Simulation summary

Te2SO7 (Pmn21) by G₀W₀@r2SCAN (with r2SCAN's spin-orbit coupling added) => calculated min. direct gap (G0W0, incl. SOC) 5.64 eV, calculated ΔEg (direct minus fundamental, SOC-corrected G0W0) 0.04 eV
Ti4O2N3F3 (P1, no. 1) by r2SCAN+D4 => average volume per atom 10.0 Å³/atom